First-principles data

Q: What does r2SCAN+D3(BJ) give for W3ZrS6Te2 [Imm2, #44] (uniaxially strained by -1% along [001])?
A: The density of states within about 0.4 eV of the Fermi energy is 0.380 states/eV per atom, the energy relative to the unstrained structure is 1.167 meV/atom and the uniaxial stress (tension positive) is -1.725 GPa.

Q: What does HSE06 give for MgCr5Se8 [F-43m]?
A: The density of states within about 0.4 eV of the Fermi energy is 0.219 states/eV per atom, the spin polarisation near the Fermi level is 99.94 % and the largest local spin magnetic moment μ_spin is 3.700 μB.

Q: What does r2SCAN+D3(BJ) give for Lu2Br5 [P2_1/m, #11] (uniaxial ε_[010] = +3%, ε⊥ = 0) (remark: doubtful: the average over energy may be far from the value at the Fermi level itself, and can even change the other way)?
A: The density of states within about 0.4 eV of the Fermi energy is 0.370 states/eV per atom.

Task: estimate the MN15-L result for CrAu2 [I4/mmm, #139].
Answer: density of states within about 0.4 eV of the Fermi energy 0.340 states/eV per atom and largest local spin magnetic moment μ_spin 3.967 μB

Q: What does PBEsol give for RuNiCu9Al [P3m1, #156]?
A: The density of states within about 0.4 eV of the Fermi energy is 0.626 states/eV per atom.

Task: estimate the r2SCAN+rVV10 result for Mo2Re2S3Te5 [P3m1] (at 1 GPa).
Answer: density of states within about 0.4 eV of the Fermi energy 0.360 states/eV per atom, spin polarisation near the Fermi level 26.30 % and largest local spin magnetic moment μ_spin 0.722 μB

Task: estimate the MS-B86bl result for Al9Y3N2 [P-3m1, #164].
Answer: density of states within about 0.4 eV of the Fermi energy 0.439 states/eV per atom

Task: estimate the PBEsol result for NbPt3 [P2_1/m, #11] (ε_biax = -3.6% in the (010) plane, all other strains zero).
Answer: density of states within about 0.4 eV of the Fermi energy 0.482 states/eV per atom, energy relative to the unstrained structure 93.40 meV/atom and average in-plane stress (tensile positive) -29.44 GPa